Calculated properties

When the gas-phase dissociative ionization e⁻ + MoMeF3 → MoMeF2 + F⁺ + 2 e⁻ is calculated with B2GP-PLYP-D3(BJ)//ωB97X-D3(BJ) (remark: not checked against measurements), the thermochemical onset at 0 K is 22.45 eV.
When the gas-phase ion-pair formation e⁻ + SiMe(SiH3) → SiMe⁺ + SiH3⁻ + e⁻ is calculated with CCSD(T)//ωB97X-D3(BJ) (remark: not checked against measurements), the thermochemical onset at 0 K is 8.20 eV.
We ran PBE0-D3(BJ)//ωB97X-D3(BJ) on the gas-phase dissociative ionization e⁻ + SiCl2(NMe2) → SiCl2⁺ + NMe2 + 2 e⁻ (remark: not checked against measurements) and found that its thermochemical onset at 0 K is 11.78 eV.
We ran r2SCAN-D4//ωB97X-D3(BJ) on the gas-phase electron-impact dissociative ionization e + GeI3 → GeI2⁺ + I + 2e (remark: not checked against measurements) and found that its thermochemical onset at 0 K is 10.04 eV.
We ran r2SCAN-D4//ωB97X-D3(BJ) on the gas-phase dissociative electron attachment e⁻ + SbClBr2 → SbBr2⁻ + Cl (remark: not checked against measurements; a ground state's spin is unsure) and found that its thermochemical onset at 0 K is 1.32 eV.
We ran CCSD(T)//ωB97X-D3(BJ) on the gas-phase dissociative ionization e⁻ + YO → Y⁺ + O + 2 e⁻ (remark: not checked against measurements; a ground state's spin is unsure) and found that its thermochemical onset at 0 K is 13.27 eV.
When the gas-phase dissociative ionization e⁻ + RhCp(C2Me2) → Rh(C2Me2)⁺ + Cp + 2 e⁻ (C2Me2: 2-butyne) is calculated with ωB97M-V//ωB97X-D3(BJ) (remark: not checked against measurements; a ground state's spin is unsure), the thermochemical onset at 0 K is 10.53 eV.
When the gas-phase dissociative ionization e⁻ + TeH(NEtMe) → Te(NEtMe)⁺ + H + 2 e⁻ is calculated with r2SCAN-D4//ωB97X-D3(BJ) (remark: not checked against measurements; a ground state's spin is unsure), the thermochemical onset at 0 K is 9.72 eV.
We ran ωB97M-V//ωB97X-D3(BJ) on the gas-phase dissociative ionization e⁻ + WF6(SMe2) → WF5(SMe2) + F⁺ + 2 e⁻ (remark: not checked against measurements) and found that its thermochemical onset at 0 K is 21.21 eV.
When the gas-phase ion-pair formation e⁻ + Mo(dmae)2 → Mo(dmae)⁺ + dmae⁻ + e⁻ (dmae: 2-dimethylaminoethoxo) is calculated with B2GP-PLYP-D3(BJ)//ωB97X-D3(BJ) (remark: not checked against measurements; a ground state's spin is unsure), the thermochemical onset at 0 K is 8.80 eV.
When the gas-phase dissociative electron attachment e⁻ + Mo(SiMe3)F5 → Mo(SiMe3)F4⁻ + F is calculated with B2GP-PLYP-D3(BJ)//ωB97X-D3(BJ) (remark: not checked against measurements; the neutral has a lower form), the thermochemical onset at 0 K is 0.72 eV.
When dissociative electron ionisation of an isolated TiCl(OH)2 molecule into TiCl(OH)⁺, neutral OH and 2 outgoing electrons is calculated with ωB97M-V//ωB97X-D3(BJ) (remark: not checked against measurements), the thermochemical onset at 0 K is 12.40 eV.
We ran CCSD(T)//ωB97X-D3(BJ) on electron ionization of gaseous NbS with loss of a neutral sulfur atom to leave Nb⁺ + 2e⁻ (remark: not checked against measurements; a large triples correction; an atom's spin-orbit lowering may be too small) and found that its thermochemical onset at 0 K is 12.24 eV.
We ran r2SCAN-D4//ωB97X-D3(BJ) on the gas-phase dissociative electron attachment e⁻ + ZrCpH2 → ZrCpH + H⁻ (remark: not checked against measurements) and found that its thermochemical onset at 0 K is 2.19 eV.
We ran CCSD(T)//ωB97X-D3(BJ) on the gas-phase dissociative electron attachment e⁻ + SiH3(OPh) → SiH3⁻ + OPh (remark: not checked against measurements) and found that its thermochemical onset at 0 K is 2.62 eV.
We ran PBE0-D3(BJ)//ωB97X-D3(BJ) on the gas-phase ion-pair formation e⁻ + GeEt2Cl2 → GeEtCl2⁻ + C2H5⁺ + e⁻ (remark: not checked against measurements) and found that its thermochemical onset at 0 K is 8.53 eV.
We ran B2GP-PLYP-D3(BJ)//ωB97X-D3(BJ) on the gas-phase dissociative electron attachment e⁻ + SiH2(OH) → SiH(OH)⁻ + H (remark: not checked against measurements) and found that its thermochemical onset at 0 K is 2.09 eV.
We ran r2SCAN-D4//ωB97X-D3(BJ) on the gas-phase ion-pair formation e⁻ + VO(OiPr)2 → VO(OiPr)⁻ + OiPr⁺ (rearranged) + e⁻ (remark: not checked against measurements) and found that its thermochemical onset at 0 K is 8.89 eV.
When the gas-phase dissociative electron attachment e⁻ + HfCpBr → HfBr⁻ + Cp is calculated with B2GP-PLYP-D3(BJ)//ωB97X-D3(BJ) (remark: not checked against measurements; a ground state's spin is unsure), the thermochemical onset at 0 K is 4.22 eV.
We ran CCSD(T)//ωB97X-D3(BJ) on the gas-phase dissociative electron attachment e⁻ + WSF2 → WF2 + S⁻ (remark: not checked against measurements; a ground state's spin is unsure) and found that its thermochemical onset at 0 K is 3.33 eV.
We ran ωB97M-V//ωB97X-D3(BJ) on the gas-phase dissociative ionization e⁻ + Ru(CO)3(CNMe) → Ru(CO)2(CNMe) + CO⁺ + 2 e⁻ (CNMe: methyl isocyanide) (remark: not checked against measurements) and found that its thermochemical onset at 0 K is 15.86 eV.
We ran B2GP-PLYP-D3(BJ)//ωB97X-D3(BJ) on the dissociation of an isolated InHF2 molecule into InF2 and H⁻ upon capture of a free electron (remark: not checked against measurements) and found that its thermochemical onset at 0 K is 2.31 eV.
When the gas-phase dissociative ionization e⁻ + Ir(hfac)(CO) → Ir(hfac)⁺ + CO + 2 e⁻ (hfac: hexafluoroacetylacetonato) is calculated with PBE0-D3(BJ)//ωB97X-D3(BJ) (remark: not checked against measurements), the thermochemical onset at 0 K is 11.00 eV.
We ran PBE0-D3(BJ)//ωB97X-D3(BJ) on the gas-phase DEA pathway of Ti(NCO)4 with Ti(NCO)3⁻ as the ionic fragment and NCO as the neutral fragment (remark: not checked against measurements) and found that its thermochemical onset at 0 K is 2.05 eV.
When the gas-phase dissociative electron attachment e⁻ + CH2ClBr → CH2Br + Cl⁻ is calculated with CCSD(T)//ωB97X-D3(BJ) (remark: not checked against measurements), the thermochemical onset at 0 K is -0.19 eV.
We ran r2SCAN-D4//ωB97X-D3(BJ) on the gas-phase dissociative electron attachment e⁻ + HNiPr2 → (CH3)2CHNHC(CH3)2 + H⁻ (parent molecule: diisopropylamine) (remark: not checked against measurements) and found that its thermochemical onset at 0 K is 2.85 eV.
When the gas-phase EI fragmentation pathway SnH3I + e⁻ → SnH2I + H⁺ + 2e⁻ is calculated with CCSD(T)//ωB97X-D3(BJ) (remark: not checked against measurements), the thermochemical onset at 0 K is 16.71 eV.
We ran PBE0-D3(BJ)//ωB97X-D3(BJ) on the gas-phase dissociative ionization e⁻ + nPrSH → CH3CH2CH2S + H⁺ + 2 e⁻ (parent molecule: 1-propanethiol) (remark: not checked against measurements) and found that its thermochemical onset at 0 K is 17.18 eV.
We ran PBE0-D3(BJ)//ωB97X-D3(BJ) on the gas-phase dissociative electron attachment e⁻ + GaH3(NMe3) → GaH2(NMe3) + H⁻ (remark: not checked against measurements) and found that its thermochemical onset at 0 K is 2.84 eV.
We ran PBE0-D3(BJ)//ωB97X-D3(BJ) on the gas-phase ion-pair formation e⁻ + FeF2(CO)2 → FeF(CO)2⁺ + F⁻ + e⁻ (remark: not checked against measurements) and found that its thermochemical onset at 0 K is 8.84 eV.
We ran r2SCAN-D4//ωB97X-D3(BJ) on electron-impact ion-pair formation from gas-phase MgCl(NCO) yielding MgCl⁺ and NCO⁻ (remark: not checked against measurements) and found that its thermochemical onset at 0 K is 8.99 eV.
When the gas-phase dissociative electron attachment e⁻ + PH(OMe) → P(OMe) + H⁻ is calculated with r2SCAN-D4//ωB97X-D3(BJ) (remark: not checked against measurements), the thermochemical onset at 0 K is 2.39 eV.